At the r2SCAN meta-GGA level, the (1-10) face of Ca2MnNbO6 (calcium manganese niobium oxide) (P1, triclinic) shows a specific surface energy of 1.2 J m-2.